Calculated properties

formula, symmetry, case, functional, result
BaSb2Te4, Pnma, -, HSEsol, cell volume per atom 34.3 Å^3/atom
HfNb2C3, P63mc, no spin, r2SCAN, ρ 9.54 g cm⁻³; E_coh 7.82 eV per atom; electronic DOS g(E_F) 0.129 per eV per atom
RuCo2Y2, "C2/c, #15", "double counting: fixed, bands: r2scan, kelvin: 600", "r2SCAN+DMFT at 600 K with a fixed double counting, paramagnetic", DMFT gap in the paramagnetic phase 0.0 eV; maximum single-axis long-lived local moment of the paramagnetic phase from DMFT 0.66 Bohr magnetons; maximum instantaneous local moment along a single axis (DMFT) 1.55 Bohr magnetons
BiCrTb3Nd3Te, "P-6, #174", -, r2SCAN, ρ 7.89 g cm⁻³; electronic DOS g(E_F) 0.36 per eV per atom
UScGdO6, "Pmmn, #59", -, r2SCAN, enthalpy of formation -3.62 eV per atom
InMoV2(110) surface, "Fm-3m, #225", -, r2SCAN, work function 4.40 eV
Mn4LiO8, "Cm, #8", -, r2SCAN+U, B_0 119 GPa
InAg2SbO6, "Pnma, #62", -, r2SCAN+rVV10, cell volume per atom 13.0 Å^3/atom
Mn3Na2O4, "P-3m1, #164", -, r2SCAN+U, B_0 64 GPa
TiGa2S5, "Pnma, #62", -, r2SCAN+rVV10, cell volume per atom 20.9 Å^3/atom
Au2Co2Se5, "Pm, #6", -, r2SCAN+rVV10, enthalpy of formation -0.21 eV per atom
Co4Fe8V3O30P3, "C2, #5", -, r2SCAN+U, net magnetization 0.00 Bohr magnetons per atom
Sc2Te3, "Fddd, #70", -, HSE06, calculated lowest direct bandgap 0.71 eV
AlYAs2, "Pmn2_1, #31", -, r2SCAN+rVV10, ρ 4.64 g cm⁻³; E_compound − E_competing phases 39 meV/atom; E_coh 4.73 eV per atom; electronic DOS g(E_F) 0.04 per eV per atom
TiGeF8, "R-3, #148", start: r²SCAN, G0W0 from r2SCAN, minimum direct gap from r²SCAN-based G₀W₀ 8.12 eV; direct QP gap minus fundamental QP gap (G_0W_0 from r2SCAN) 0.00 eV
Bi2ZnZrO6, P21/c, -, r2SCAN+rVV10, enthalpy of formation -2.07 eV per atom